| Compound | Symmetry | Method | Mean atomic volume [Å3/atom] |
|---|---|---|---|
| Au3Sn2Ge2 | C2/m, No. 12 | PET-OMat-S (machine-learned potential) | 22 |
| Na3CaTa4N8 | R-3m, No. 166 | PET-MAD-S 1.6 (machine-learned potential) | 12 |
| CoPtCu | P4mm, No. 99 | EAM (force field) | 12 |
| Au4In3Sb | Pmm2, No. 25 | BLYP | 25 |
| CdHg4Se2Te3 | I-4m2 | AM05 | 33 |
| Pt2NiCu4 | C2/m, No. 12 | EAM (force field) | 12 |
| ZnVO3 | P-1, No. 2 | PET-OMat-S (machine-learned potential) | 14 |
| TaW5Mo4 | P4/mmm | r²SCAN | 16 |